1. Al9CrCa [P6_3/mmc]: DFT-PBE mean atomic volume 18 Å3/atom
2. Al2GaAs3 [P3m1], (0001) biaxial strain, ε = -2.4%: DFT (r2SCAN) minimum optical phonon frequency ω_min at the Γ point (imaginary modes negative) 62.93 cm⁻¹
3. β-AgLi [Pm-3m]: AM05 bulk modulus B0 54 GPa
4. boron nitride (BN) [P6_3/mmc], initialized in the NiAs-type phase: GW (G0W0@PBEsol) computed band gap 2.1 eV [observed: BN (phase not stated): band gap = 6.4 eV (300 K, indirect)]
5. Zn2PbSeTe2 [Cm]: SevenNet-0 (machine-learned potential) mean atomic volume 32 Å3/atom
6. AlGaInAs3 [Cm], -1% uniaxial deformation along [001]: DFT-PBEsol longest As bond length in the first coordination shell 2.634 Å, mean transverse normal strain 0.341 %
7. Rh3LaSi2 [P6/mmm]: vdW-DF mean atomic volume 18 Å3/atom
8. Al3GaIn2N6 [P3m1]: HSE03 computed band gap 3.1 eV
9. ScTlF4 [P4/mmm], +2% uniaxial deformation along [001]: DFT-PBEsol unit-cell parameter a 3.988 Å, lattice parameter c 6.767 Å, density 5.021 g/cm^3, average nearest-neighbor distance 2.185 Å, shortest Sc–neighbor distance in the first coordination shell 1.994 Å, longest Sc bond length in the first coordination shell 1.994 Å
10. ordered Mg0.5Hg1.5GeSe4 [C2], (001) biaxial strain, ε = +0.8%: hybrid DFT (HSE06) computed smallest direct gap 1.292 eV
11. ordered Ge0.375Si0.625 [Amm2], -2.4% uniaxial deformation along [010]: GFN1-xTB (tight binding) minimum optical phonon frequency ω_min at the Γ point (imaginary modes negative) 62.41 cm⁻¹
12. Ga2Al2P3As [Amm2]: HSE06@PBE computed smallest direct gap 2.167 eV
13. Ti2CoCu [P4/mmm]: DFT-PBE (remark: doubtful) max. atomic spin moment ms 0.703 μ_B
14. SnNb3Se2S6, isolated sheet, +3% equibiaxial in-plane strain: GFN1-xTB (tight binding) average DOS within approximately ±0.2 eV of the Fermi level 0.793 states/eV per atom, strain energy 10.78 meV/atom, average in-plane stress (tensile positive) 1.636 N/m
15. perovskite TaSrNO2 [I4/mcm]: DFT-PBEsol electron band mass 0.44 m_0
16. PtNbSi2 [P4/mmm]: PET-OMat-S (machine-learned potential) mean atomic volume 15 Å3/atom